Calculated properties

Compound; Case; Functional; Remark; Result
an isolated pair of neutral F and Cl atoms; lowest electronic state found, head-on collision, by centre-of-mass energy; scalar-relativistic Hartree-Fock; not checked against measurements; "distance of closest approach r_0 at E = 1000 eV 0.3514 Å; distance of closest approach r_0 at E = 3000 eV 0.2156 Å"
an isolated pair of neutral Li and Tl atoms; lowest electronic state found, head-on collision, by centre-of-mass energy; scalar-relativistic ωB97M-V; not checked against measurements; "distance of closest approach r_0 at E = 300 eV 0.560 Å; distance of closest approach r_0 at E = 1000 eV 0.3642 Å; distance of closest approach r_0 at E = 3000 eV 0.2269 Å"
an isolated pair of neutral Br and Au atoms; lowest electronic state found, head-on collision, by centre-of-mass energy; scalar-relativistic CCSD(T); "not checked against measurements; less sure, as one determinant describes the pair poorly"; "distance of closest approach r_0 at E = 1000 eV 0.699 Å; distance of closest approach r_0 at E = 3000 eV 0.513 Å"
an isolated pair of neutral H and Sc atoms; lowest electronic state found, head-on collision, by centre-of-mass energy; scalar-relativistic Hartree-Fock; not checked against measurements; "distance of closest approach r_0 at E = 1 eV 1.289 Å; distance of closest approach r_0 at E = 3 eV 1.149 Å; distance of closest approach r_0 at E = 10 eV 0.904 Å; distance of closest approach r_0 at E = 30 eV 0.660 Å; distance of closest approach r_0 at E = 100 eV 0.4423 Å; distance of closest approach r_0 at E = 300 eV 0.2766 Å"
an isolated pair of neutral Ne and Fe atoms; lowest electronic state found, head-on collision, by centre-of-mass energy; scalar-relativistic CCSD(T); not checked against measurements; "distance of closest approach r_0 at E = 1000 eV 0.4041 Å; distance of closest approach r_0 at E = 3000 eV 0.2576 Å"
an isolated pair of neutral C and V atoms; lowest electronic state found, head-on collision, by centre-of-mass energy; scalar-relativistic PBE0; not checked against measurements; "distance of closest approach r_0 at E = 1 eV 1.213 Å; distance of closest approach r_0 at E = 3 eV 1.162 Å; distance of closest approach r_0 at E = 10 eV 1.050 Å; distance of closest approach r_0 at E = 30 eV 0.899 Å; distance of closest approach r_0 at E = 100 eV 0.704 Å; distance of closest approach r_0 at E = 300 eV 0.522 Å"
isolated system of one neutral strontium atom and one neutral thallium atom; lowest electronic state found, head-on collision, by centre-of-mass energy; scalar-relativistic PBE0; not checked against measurements; "distance of closest approach r_0 at E = 300 eV 0.980 Å; distance of closest approach r_0 at E = 1000 eV 0.729 Å; distance of closest approach r_0 at E = 3000 eV 0.529 Å"
isolated system of one neutral molybdenum atom and one neutral cesium atom; lowest electronic state found, head-on collision, by centre-of-mass energy; scalar-relativistic MP2; "not checked against measurements; less sure, as one determinant describes the pair poorly"; "distance of closest approach r_0 at E = 1 eV 2.487 Å; distance of closest approach r_0 at E = 3 eV 2.154 Å; distance of closest approach r_0 at E = 10 eV 1.824 Å"